{"formula": "Mg-doped antipolar orthorhombic Pbca ZrO2 with 3.12% Mg on the cation sites and 1.56% charge-compensating O vacancies on the O sites", "case": "lattice-matched to the polar phase's (111) plane under -1% biaxial strain, own minimum-energy orientation, cation disorder from a single Zr31MgO63 SQS", "xc": "DFT (LDA)", "remark": "not checked against measurements", "energy relative to the polar Pca21 film [meV per formula unit]": -13.1}
{"formula": "antipolar orthorhombic (Pbca) HfO2", "case": "clamped to the polar phase's (111) plane at -3% biaxial strain, in its own lowest orientation", "xc": "HSE06 on r²SCAN+rVV10 geometries", "remark": "not checked against measurements", "energy relative to the polar Pca21 film [meV per formula unit]": -24.7}
{"formula": "polar o-Hf0.5Zr0.5O2 with 6.25% of the cations replaced by La and 1.56% of the O sites left vacant as compensation", "case": "lattice-matched to the polar phase's (001) plane under -2% biaxial strain, own minimum-energy orientation, cation disorder from a single Hf15Zr15La2O63 SQS", "xc": "DFT-PBEsol", "remark": "not checked against measurements", "energy relative to the polar Pca21 film [meV per formula unit]": -22.2}
{"formula": "polar orthorhombic (Pca21) ZrO2 with Gd on 6.25% of the cation sites and compensating vacancies on 1.56% of the O sites", "case": "clamped to the polar phase's (001) plane at +2% biaxial strain, in its own lowest orientation, one quasi-random Zr30Gd2O63 cell", "xc": "r²SCAN+rVV10", "remark": "not checked against measurements", "energy relative to the polar Pca21 film [meV per formula unit]": -14.1}
{"formula": "polar o-Hf0.5Zr0.5O2 with 6.25% of the cations replaced by Y and 1.56% of the O sites left vacant as compensation", "case": "lattice-matched to the polar phase's (001) plane under -1% biaxial strain, own minimum-energy orientation, cation disorder from a single Hf15Zr15Y2O63 SQS", "xc": "DFT-r2SCAN", "remark": "not checked against measurements", "energy relative to the polar Pca21 film [meV per formula unit]": 0.0}
{"formula": "antipolar orthorhombic (Pbca) HfO2 with Ce on 6.25% of the cation sites", "case": "clamped to the polar phase's (001) plane at -1% biaxial strain, in its own lowest orientation, one quasi-random Hf30Ce2O64 cell", "xc": "DFT-r2SCAN", "remark": "not checked against measurements", "energy relative to the polar Pca21 film [meV per formula unit]": -17.0}
{"formula": "Pca2₁ Hf0.5Zr0.5O2 with 6.25% Ge on the cation sites", "case": "lattice-matched to the polar phase's (001) plane under +2% biaxial strain, own minimum-energy orientation, cation disorder from a single Hf15Zr15Ge2O64 SQS", "xc": "DFT (LDA)", "remark": "not checked against measurements", "energy relative to the polar Pca21 film [meV per formula unit]": -11.2}
{"formula": "polar orthorhombic (Pca21) ZrO2 with Ca on 3.12% of the cation sites and compensating vacancies on 1.56% of the O sites", "case": "clamped to the polar phase's (111) plane at -2% biaxial strain, in its own lowest orientation, one quasi-random Zr31CaO63 cell", "xc": "HSE06 on r²SCAN+rVV10 geometries", "remark": "not checked against measurements", "energy relative to the polar Pca21 film [meV per formula unit]": 0.0}
{"formula": "tetragonal (P42/nmc) ZrO2 with Ge on 6.25% of the cation sites", "case": "clamped to the polar phase's (111) plane at +1% biaxial strain, in its own lowest orientation, one quasi-random Zr30Ge2O64 cell", "xc": "DFT-r2SCAN", "remark": "the same calculation in r2SCAN+rVV10 missed its lab check", "energy relative to the polar Pca21 film [meV per formula unit]": -12.4}
{"formula": "polar o-HfO2 with 3.12% of the cations replaced by Ba and 1.56% of the O sites left vacant as compensation", "case": "lattice-matched to the polar phase's (111) plane under 0% biaxial strain, own minimum-energy orientation, cation disorder from a single Hf31BaO63 SQS", "xc": "DFT (LDA)", "remark": "not checked against measurements", "energy relative to the polar Pca21 film [meV per formula unit]": 0.0}
{"formula": "Ca-doped monoclinic HfO2 (P21/c) with Ca on 3.12% of cation sites and charge-compensating vacancies on 1.56% of O sites", "case": "lattice-matched to the polar phase's (111) plane under +3% biaxial strain, own minimum-energy orientation, cation disorder from a single Hf31CaO63 SQS", "xc": "DFT-PBEsol", "remark": "not checked against measurements", "energy relative to the polar Pca21 film [meV per formula unit]": -52.8}
{"formula": "antipolar orthorhombic (Pbca) Hf0.5Zr0.5O2 with Ga on 6.25% of the cation sites and compensating vacancies on 1.56% of the O sites", "case": "clamped to the polar phase's (111) plane at -1% biaxial strain, in its own lowest orientation, one quasi-random Hf15Zr15Ga2O63 cell", "xc": "DFT-r2SCAN", "remark": "not checked against measurements", "energy relative to the polar Pca21 film [meV per formula unit]": -0.9}
{"formula": "monoclinic ZrO2 (P21/c)", "case": "εxx = εyy = 0% referred to the polar phase's (111) plane, this phase's own lowest-energy orientation", "xc": "DFT-PBEsol", "remark": "not checked against measurements; the monoclinic phase is strongly distorted", "energy relative to the polar Pca21 film [meV per formula unit]": 36.7}
{"formula": "polar orthorhombic (Pca21) ZrO2 with Ti on 6.25% of the cation sites", "case": "clamped to the polar phase's (001) plane at -3% biaxial strain, in its own lowest orientation, one quasi-random Zr30Ti2O64 cell", "xc": "DFT-r2SCAN", "remark": "not checked against measurements", "energy relative to the polar Pca21 film [meV per formula unit]": -53.1}
{"formula": "monoclinic Hf0.5Zr0.5O2 (P21/c)", "case": "lattice-matched to the polar phase's (001) plane under +3% biaxial strain, own minimum-energy orientation, cation disorder from a single Hf16Zr16O64 SQS", "xc": "DFT (LDA)", "remark": "not checked against measurements", "energy relative to the polar Pca21 film [meV per formula unit]": -113.6}
{"formula": "titanium-doped Hf0.5Zr0.5O2, monoclinic P21/c polymorph, 6.25% cation-site doping", "case": "lattice-matched to the polar phase's (111) plane under 0% biaxial strain, own minimum-energy orientation, cation disorder from a single Hf15Zr15Ti2O64 SQS", "xc": "DFT-r2SCAN", "remark": "not checked against measurements; the monoclinic phase is strongly distorted", "energy relative to the polar Pca21 film [meV per formula unit]": 9.9}